According to r2SCAN+rVV10, the reaction H2O(g) → OH* + H* (dissociative adsorption; OH goes to the Ga atom and H to the As atom) at the two atoms of one dimer (bare Ga and bare As) on clean GaAs(001)-c(4×4)α (the dimer is the middle one of its block, 1.28 nm² cell) has a TS distance between the O and Ga atoms that become bonded of 1.91 angstrom, a TS distance between the H and As atoms that become bonded of 1.66 angstrom, a R(O-H) in the transition-state geometry, bond broken of 1.53 angstrom and a lower bound on the imaginary vibrational wavenumber of the transition state of 1014 1/cm.